Compound & Symmetry & Functional & Remark & Result \\
\hline
orthorhombic AlB$_3$CaO$_7$ & Cmme & r2SCAN meta-GGA & - & self-trapping energy E$_{ST}$ of a hole 1.02 eV; position of the hole polaron level relative to the valence band edge 2.56 eV \\
rocksalt CaO & Fm-3m & r2SCAN meta-GGA & - & self-trapping energy E$_{ST}$ of a hole 0.18 eV; position of the hole polaron level relative to the valence band edge 1.09 eV \\
palmierite-type Ba$_3$Nb$_2$O$_8$ & - & r2SCAN meta-GGA & - & self-trapping energy E$_{ST}$ of a hole 0.91 eV; position of the hole polaron level relative to the valence band edge 2.61 eV \\
tetragonal CdF$_6$Sn & P4$_2$/n & r2SCAN+rVV10 & - & self-trapping energy E$_{ST}$ of a hole 1.38 eV; position of the hole polaron level relative to the valence band edge 3.61 eV \\
orthorhombic BrH$_2$I & Pmn2$_1$ & r2SCAN+rVV10 & - & self-trapping energy E$_{ST}$ of a hole 0.22 eV; position of the hole polaron level relative to the valence band edge 1.26 eV \\
rhombohedral F$_{48}$GeMg$_7$Sn$_8$ & R-3 & r2SCAN meta-GGA & - & self-trapping energy E$_{ST}$ of a hole 1.65 eV; position of the hole polaron level relative to the valence band edge 3.17 eV \\
orthorhombic BN & Fmm2 & r2SCAN+rVV10 & no self-trapped carrier was found & self-trapping energy E$_{ST}$ of a hole 0.00 eV \\
Al8O7Cl8 & Cmm2 & r2SCAN+rVV10 & - & self-trapping energy E$_{ST}$ of a hole 1.42 eV; position of the hole polaron level relative to the valence band edge 2.85 eV \\
tetragonal MgO$_2$Zn & P4/mmm & r2SCAN meta-GGA & no self-trapped carrier was found & self-trapping energy E$_{ST}$ of a hole 0.00 eV \\
trigonal As$_2$CaO$_6$ & P-31m & r2SCAN meta-GGA & - & self-trapping energy E$_{ST}$ of a hole 0.90 eV; position of the hole polaron level relative to the valence band edge 2.21 eV \\
calcite-type BLuO$_3$ & - & r2SCAN meta-GGA & - & self-trapping energy E$_{ST}$ of a hole 0.53 eV; position of the hole polaron level relative to the valence band edge 1.57 eV \\
trigonal AlO$_4$V & P3$_1$21 & r2SCAN meta-GGA & - & self-trapping energy E$_{ST}$ of a hole 0.48 eV; position of the hole polaron level relative to the valence band edge 1.38 eV \\
Cs2CuAlCl2F4 & P2_1/m & r2SCAN meta-GGA & - & self-trapping energy E$_{ST}$ of a hole 1.50 eV; position of the hole polaron level relative to the valence band edge 3.55 eV \\
monoclinic C$_2$F$_{33}$N$_2$OP$_5$ & Cm & r2SCAN+rVV10 & - & self-trapping energy E$_{ST}$ of a hole 0.43 eV; position of the hole polaron level relative to the valence band edge 1.59 eV \\
monoclinic O$_9$Ta$_3$Y & P2$_1$/m & r2SCAN meta-GGA & - & self-trapping energy E$_{ST}$ of a hole 1.02 eV; position of the hole polaron level relative to the valence band edge 2.44 eV \\
triclinic H$_4$KN$_6$NaO$_{18}$ & P1 & r2SCAN+rVV10 & - & self-trapping energy E$_{ST}$ of a hole 1.51 eV; position of the hole polaron level relative to the valence band edge 2.90 eV \\
trigonal O$_6$Sc$_2$Te & P321 & r2SCAN meta-GGA & - & self-trapping energy E$_{ST}$ of a hole 0.73 eV; position of the hole polaron level relative to the valence band edge 1.92 eV \\
orthorhombic Al$_2$LuO$_6$Y & Pmn2$_1$ & r2SCAN meta-GGA & - & self-trapping energy E$_{ST}$ of a hole 0.52 eV; position of the hole polaron level relative to the valence band edge 1.58 eV \\
monoclinic CsGe$_2$NaO$_5$ & P2$_1$/c & r2SCAN meta-GGA & - & self-trapping energy E$_{ST}$ of a hole 1.11 eV; position of the hole polaron level relative to the valence band edge 2.41 eV \\
cubic Mg$_{15}$S$_{16}$Zn & Im-3m & r2SCAN meta-GGA & no self-trapped carrier was found & self-trapping energy E$_{ST}$ of a hole 0.00 eV \\
LiSi3CN3 & Cmc21 & r2SCAN meta-GGA & - & self-trapping energy E$_{ST}$ of a hole 0.47 eV; position of the hole polaron level relative to the valence band edge 1.21 eV \\
dolomite-type B$_2$MgO$_6$Sn & - & r2SCAN meta-GGA & - & self-trapping energy E$_{ST}$ of a hole 0.69 eV; position of the hole polaron level relative to the valence band edge 1.94 eV; energy level above the VBM of a hole self-trapped on O 1.94 eV \\
α-Mg$_2$O$_7$P$_2$ & P2$_1$/c & r2SCAN meta-GGA & - & self-trapping energy E$_{ST}$ of a hole 0.96 eV; position of the hole polaron level relative to the valence band edge 2.43 eV; energy level above the VBM of a hole self-trapped on O 2.43 eV \\
trigonal F$_3$K$_2$O$_3$Tc & P3m1 & r2SCAN+rVV10 & - & self-trapping energy E$_{ST}$ of a hole 0.92 eV; position of the hole polaron level relative to the valence band edge 2.70 eV \\